formula & symmetry & system & theory & result \\
\hline
AsKMg (100) surface & P4/nmm & 11.4 Å film & PET-OMat-S+D3(BJ) (machine-learned potential) & surface energy 0.72 J/m2 \\
rock salt PbTe & - & In_{Pb}, 1 in 16 & PBEsol & lattice constant a 6.431 Å; mean distance from the doped site to its 6 nearest neighbours 3.162 Å; change in volume per atom -0.672 % \\